| Compound | Theory | Remark | Adsorption energy from the free atom (negative if bound) [eV] |
|---|---|---|---|
| a single Co adatom on Ta(110) with Sb in a quarter of its top layer | DFT-PBEsol | the same calculation in r2SCAN+rVV10 missed its lab check on metal adatoms; the adatom is metastable, as it's lower once it enters or rearranges the surface; the adatom is partly embedded, or the surface buckles under it; functionals disagree on its spin; the added element's arrangement is assumed | -5.159 |
| single P atom adsorbed on Rh(111) | r2SCAN+rVV10 | not checked against measurements; the slab's magnetism may be an artefact | -5.747 |